DFT results

[WC] Sc2GeSiO7 in Cm (remark: doubtful): directionally averaged hole effective mass (harmonic mean) = 3.040 mₑ
[DFT-PBE] monoclinic caustic soda, biaxially strained by +0.75% in the (010) plane (remark: doubtful): directionally averaged hole effective mass (harmonic mean) = 1.357 mₑ
[r2SCAN+rVV10] Hf2MgO6Zn in R3, No. 146 (remark: doubtful): directionally averaged hole effective mass (harmonic mean) = 2.247 mₑ
[PW91] LaInO3 in P3m1 (remark: doubtful): directionally averaged hole effective mass (harmonic mean) = 1.740 mₑ
[rVV10] PbAs2O2Te2 in R-3m: directionally averaged hole effective mass (harmonic mean) = 0.457 mₑ
[r2SCAN+D3(BJ)] protactinium(V) oxybromide in C2/m, No. 12, [100]–[010] shear strain: +3.6% (remark: doubtful): directionally averaged hole effective mass (harmonic mean) = 2.105 mₑ
[DFT-PBE] LiNb2O6Rb in R32, No. 155 (remark: doubtful): directionally averaged hole effective mass (harmonic mean) = 1.955 mₑ
[DFT (LDA)] LaO6ScY2 in R3, No. 146: directionally averaged hole effective mass (harmonic mean) = 1.522 mₑ
[DFT (LDA)] InSbSe3, 2D sheet, in the BiSbSe3 lattice: directionally averaged hole effective mass (harmonic mean) = 0.340 mₑ
[RPBE] HfO6Pb2Ti in I4mm, No. 107, biaxially strained by -1% in the (100) plane: directionally averaged hole effective mass (harmonic mean) = 0.515 mₑ
[revPBE+SOC] ordered Ga0.5Al0.5As in P3m1, No. 156, biaxially strained by +2.4% in the (0001) plane: directionally averaged hole effective mass (harmonic mean) = 0.132 mₑ
[DFT (r2SCAN)] BaSrZr2O6 in Fm-3m (remark: doubtful): directionally averaged hole effective mass (harmonic mean) = 1.259 mₑ
[PBE+D4] ordered ZnS0.8Se0.2 in R3m, No. 160, at a pressure of 6 GPa: directionally averaged hole effective mass (harmonic mean) = 0.404 mₑ
[DFT-PBEsol] MgLaLuO4 in I4mm, at 6 GPa: directionally averaged hole effective mass (harmonic mean) = 2.354 mₑ
[DFT (r2SCAN)] ordered In0.75Al0.25N in Pm, No. 6, +1.5% equibiaxial strain in (100), other strain components zero: directionally averaged hole effective mass (harmonic mean) = 0.256 mₑ, elastic strain energy = 6.554 meV per atom, avg. in-plane stress (+ = tension) = 5.108 GPa
[rev-vdW-DF2] S3Se4TeW4 in Cm, No. 8, -1.6% [010] uniaxial strain: directionally averaged hole effective mass (harmonic mean) = 0.994 mₑ, elastic strain energy = 3.324 meV per atom, uniaxial tensile stress (negative in compression) = -3.260 GPa